Calculated properties

formula  symmetry  functional  result
Sn₂Bi₂SeTe₄  #8  GGA-PBEsol  mass per unit volume 6.999 g/cm^3; mean distance to the closest neighbouring atom 2.979 Å; cell length a 13.76 Å; length of lattice vector b 6.189 Å; lattice constant c 9.722 Å; conventional unit-cell parameter β 134.5 deg
Pb₂InSbO₆  #123  LDA  mass per unit volume 9.374 g/cm^3; mean distance to the closest neighbouring atom 2.125 Å; cell length a 4.037 Å; lattice constant c 8.121 Å; mean Sb-site bond distance (CN = 6) 1.979 Å